{"compound": "amorphous oxide with a metal composition of In:Ga:Zn = 1:4:1", "system": "Ga atom (bonded to 4 O; 3.45 Å from the defect) at an O vacancy (charge +2; the missing O was bonded to 2 Ga and 1 Zn; nearest metals Ga at 2.3 Å, Zn at 2.4 Å, Ga at 2.6 Å, Ga at 3.5 Å and Ga at 3.6 Å)", "method": "LAK on r2SCAN geometries", "remark": "such values missed their lab check; a learned potential made the glass", "⁷¹Ga QCC (C_Q) [MHz]": -20.0}
{"compound": "amorphous In-Ga-O with In:Ga = 1:2", "system": "Ga atom (bonded to 4 O at 1.83 to 1.88 Å) (the lower in coupling of 2 such), defect-free, quenched sample 3", "method": "HSE06 on r2SCAN geometries", "remark": "such values missed their lab check; a learned potential made the glass", "⁷¹Ga QCC (C_Q) [MHz]": -11.4}
{"compound": "amorphous Ga-Zn-O with Ga:Zn = 5:1", "system": "Ga atom (bonded to 6 O at 1.89 to 2.19 Å) (the lower in coupling of 2 such), defect-free, quenched sample 6", "method": "r²SCAN", "remark": "such values missed their lab check; a learned potential made the glass", "⁷¹Ga QCC (C_Q) [MHz]": -19.4, "electric field gradient asymmetry parameter": 0.77}
{"compound": "amorphous Ga2O3", "system": "Ga atom (bonded to 5 O; 3.49 Å from the defect) at interstitial H (charge +1; as a hydroxyl; nearest metals Ga at 2.5 Å, Ga at 2.5 Å, Ga at 2.7 Å, Ga at 2.9 Å and Ga at 3.1 Å)", "method": "HSE06 on r2SCAN geometries", "remark": "such values missed their lab check; a learned potential made the glass; the sign means little, as η is near 1", "⁷¹Ga QCC (C_Q) [MHz]": 19.7}
{"compound": "amorphous Ga-Zn oxide (Ga:Zn = 2:1)", "system": "Ga atom (bonded to 4 O; 2.52 Å from the defect) at an O vacancy (charge +2; the missing O was bonded to 2 Ga and 1 Zn; nearest metals Ga at 2.3 Å, Ga at 2.5 Å, Ga at 2.6 Å, Zn at 3.1 Å and Ga at 3.4 Å)", "method": "HSE06 on r2SCAN geometries", "remark": "such values missed their lab check; a learned potential made the glass", "⁷¹Ga QCC (C_Q) [MHz]": -11.7}